| Compound | Space group | Method | Result |
|---|---|---|---|
| C1 Mo2 N1 Zr2 | P2/m | r2SCAN+D3(BJ) | density of states within about 0.2 eV of the Fermi level 0.429 states/eV per atom; shear modulus (Hill average) 111.6 GPa; Young's modulus (Hill average) 285.7 GPa; Poisson's ratio (Hill average) 0.280; longitudinal speed of sound in a polycrystal 6.814 km/s; transverse speed of sound in a polycrystal 3.766 km/s |
| CaLu2SbN | P4/mmm | LDA | density of states within about 0.2 eV of the Fermi level 0.766 states/eV per atom |